Computed values

## Cu3Mg2CdAs4 [P-42m], on the lattice of Cu3Mg2CdP4
DFT (PBEsol) results
density of states within about 0.2 eV of the Fermi level: 0.409 states/eV per atom

## hafnium titanium selenide HfTiSe₄ [R3̄m]
DFT (PBEsol) results
density of states within about 0.2 eV of the Fermi level: 0.554 states/eV per atom

## AsTe [P63/mmc], started as wurtzite
DFT (r2SCAN) results
remark: doubtful
density of states within about 0.2 eV of the Fermi level: 0.550 states/eV per atom

## TaNbNi₂Al₄ intermetallic [Cm]
DFT (PBE) results
density of states within about 0.2 eV of the Fermi level: 0.758 states/eV per atom

## γ-Nb₄N₃
DFT (r2SCAN) results
density of states within about 0.2 eV of the Fermi level: 0.373 states/eV per atom

## Co₅Pd₃ intermetallic [Pm]
DFT (PBEsol) results
density of states within about 0.2 eV of the Fermi level: 0.876 states/eV per atom
spin polarisation near the Fermi level: -63.11 %
largest spin moment on one atom: 1.820 μB

## TiW intermetallic [Cmmm], (001) in-plane biaxial strain of -2%
DFT-LDA results
density of states within about 0.2 eV of the Fermi level: 1.406 states/eV per atom
mean Fermi velocity: 4.076 10⁵ m/s

## PdCo₂Pt₃Ni₂ intermetallic [P4mm]
DFT (PBE) results
density of states within about 0.2 eV of the Fermi level: 1.238 states/eV per atom
spin polarisation near the Fermi level: -61.50 %
largest spin moment on one atom: 1.945 μB